Crystal, Symmetry, System, Functional, Remark, Result
elpasolite Rb2NaCuF6, -, "Cd_Cu, 1/4 substitution", HLE17, -, net spin magnetic moment per cell 4.994 μB; maximum site-projected spin moment 0.971 μB
geikielite (magnesium titanate), -, "Fe_Ti, 1/8 substitution", B1WC, "doubtful: the run may have ended in a false, metastable or unconverged electronic or spin state", net spin magnetic moment per cell 2 μB; maximum site-projected spin moment 1.931 μB
InSiTe3, P-31m, "Tl_Si, with 25% thallium", r²SCAN+D3(BJ)-ATM, "doubtful: the moment doesn't fit the electron count, so bands are partly filled on this k-mesh", net spin magnetic moment per cell 0.556 μB; maximum site-projected spin moment 0.064 μB
LaInOSe2, Aem2, "neutral Va_La, 30-atom host supercell", r²SCAN+D4, "doubtful: the moment doesn't fit the electron count, so bands are partly filled on this k-mesh", net spin magnetic moment per cell 0.863 μB; maximum site-projected spin moment 0.122 μB
YInI6, -, "neutral Va_Y in a sheet, 32-atom host supercell", WC, -, net spin magnetic moment per cell 3 μB; maximum site-projected spin moment 0.461 μB
InGaS3, P61, "Mo substituting for Ga, 1 in 6", r2SCAN, -, net spin magnetic moment per cell 1 μB; maximum site-projected spin moment 0.671 μB
CdHgC4N4S4, I-4, "P_S, with 12.5% phosphorus", LAK, -, net spin magnetic moment per cell 1 μB; maximum site-projected spin moment 0.378 μB
CuInHf2O6, R3, "neutral Va_Cu, 70-atom host supercell", r²SCAN+D3(BJ), -, net spin magnetic moment per cell 1 μB; maximum site-projected spin moment 0.156 μB
MnAlF5, Cmcm, "Ge_Al, 1/6 substitution", PBEsol, "doubtful: the run may have ended in a false, metastable or unconverged electronic or spin state", net spin magnetic moment per cell 29 μB
MoSSe, Pnnm, "Br_Se, 1/8 substitution", r²SCAN+D3(BJ), "doubtful: the moment doesn't fit the electron count, so bands are partly filled on this k-mesh", net spin magnetic moment per cell 0.619 μB; maximum site-projected spin moment 0.187 μB
Hf2VSnS8, P2/m, "neutral Va_Hf, 36-atom host supercell", r2SCAN, -, net spin magnetic moment per cell 1 μB; maximum site-projected spin moment 0.301 μB
nickel oxide, R-3m, "vanadium at the Ni position, 1/26 substitution", AK13, -, net spin magnetic moment per cell 1.006 μB; maximum site-projected spin moment 2.470 μB
dugganite-type Pb3Mn3P2TeO14, -, "neutral Va_O (site 1 of 3), 46-atom host supercell", r²SCAN+rVV10, not the ground state, net spin magnetic moment per cell 30 μB; maximum site-projected spin moment 4.229 μB
Na3BrI2, Immm, "neutral Na vacancy (site 2 of 2), 30-atom cell", r2SCAN, "doubtful: the moment doesn't fit the electron count, so bands are partly filled on this k-mesh", net spin magnetic moment per cell 0.500 μB; maximum site-projected spin moment 0.077 μB
Rb2CN2, C2/m, "neutral Rb vacancy, 35-atom cell", r2SCAN, -, net spin magnetic moment per cell 1 μB; maximum site-projected spin moment 0.049 μB
MgZnSSe, Cm, "P_Se (next to 4 Zn), with 11.1% phosphorus", LDA, doubtful, net spin magnetic moment per cell 0.000 μB; maximum site-projected spin moment 0.000 μB
K2MnGeF6, R-3, "In_Ge, 1/4 substitution", r2SCAN, -, net spin magnetic moment per cell 19 μB; maximum site-projected spin moment 4.380 μB
Sc2Co12P7, P-6, "neutral Va_Sc (18-fold site), 42-atom host supercell", PBEsol, -, net spin magnetic moment per cell 6.841 μB; maximum site-projected spin moment 0.537 μB
copper(II) orthovanadate, P-1, "Zr_V, 1/4 substitution", r2SCAN, doubtful: two programs disagree under PBEsol, net spin magnetic moment per cell 5 μB
RbScTl2I6, R3, "Pb_Tl (site 1 of 2), 1/6 substitution", PBEsol, doubtful, net spin magnetic moment per cell 1 μB
Ra2CaSeO6, Fm-3m, "neutral Va_Ra, 40-atom host supercell", LAK, -, net spin magnetic moment per cell 2 μB; maximum site-projected spin moment 0.088 μB
In5Ga2P7, R3m, "Ge_Ga (site 2 of 2), 1/6 substitution", HSE06, doubtful, net spin magnetic moment per cell 0.500 μB; maximum site-projected spin moment 0.059 μB
ordered Mg0.5Hg0.5I, P6_3/mmc, "neutral Va_I, 32-atom host supercell", r2SCAN, -, net spin magnetic moment per cell 1 μB; maximum site-projected spin moment 0.077 μB
CrGaB2O6, R-3, "N_O, 1/24 substitution", PBEsol, -, net spin magnetic moment per cell 10.99 μB; maximum site-projected spin moment 2.797 μB